Compound & Symmetry & Theory & Result \\
\hline
Ti$_{2}$V$_{2}$Rh & I4/mmm & r2SCAN meta-GGA & absorptive part of the interband relative permittivity at 3 eV 18; absorptive part of the interband relative permittivity at 5 eV 9.4 \\
La$_{3}$Ni$_{4}$P$_{4}$ & Immm & r2SCAN meta-GGA & C$_{abs}$/V of a small sphere in water (400–700 nm) 16 μm²/μm³; C$_{abs}$/V of a small sphere in water (700–1350 nm) 6.3 μm²/μm³ \\
Zn$_{3}$BeSe$_{4}$ & I$\bar{4}$2m & HSE06 hybrid DFT & theoretical minimum direct band gap 2.98 eV; theoretical E$_{g}$^SOC 2.84 eV; theoretical smallest direct gap including spin–orbit coupling (SOC) 2.84 eV \\
Mg$_{3}$Pd$_{2}$Zn$_{3}$ & Cmcm & r2SCAN meta-GGA & average net Bader charge per Mg atom 1.54 e; average net Bader charge per Pd atom -1.56 e; average net Bader charge per Zn atom -0.50 e \\
Sc3Np(BO3)4 & R3 & r2SCAN+U & net spin moment 0.20 μB/atom \\
Hf2Pd9Pt & P4/mmm & r2SCAN meta-GGA & CIELAB lightness 81; CIE a* -1; color parameter b* 1; chroma in the CIE L*a*b* colour space 2 \\
LaMg$_{3}$Ag$_{4}$ & R$\bar{3}$m & r2SCAN meta-GGA & formation enthalpy -0.20 eV/atom \\
Ca$_{3}$Ni$_{4}$Si$_{4}$ & I$\bar{4}$3m & r2SCAN meta-GGA & average net Bader charge per Ca atom 1.35 e; average net Bader charge per Ni atom -0.68 e; average net Bader charge per Si atom -0.33 e \\
Ca$_{2}$YAgS$_{4}$ & P2/m & r2SCAN meta-GGA & minimum yttrium–sulfur bond distance d$_{min}$ 2.74 Å; minimum calcium–sulfur bond distance d$_{min}$ 2.78 Å; minimum silver–sulfur bond distance d$_{min}$ 2.83 Å \\
LaY2Mg3Pt3 & Amm2 & r2SCAN meta-GGA & absorptive part of the interband relative permittivity at 3 eV 7.9; absorptive part of the interband relative permittivity at 5 eV 6.0 \\
LiPbPuCl6 & P-31c & r2SCAN+U & mean atomic volume 28.0 A^3/atom \\
Y$_{6}$CdSi$_{2}$S$_{14}$ & P3 & HSE06 hybrid DFT & theoretical bandgap energy 2.95 eV \\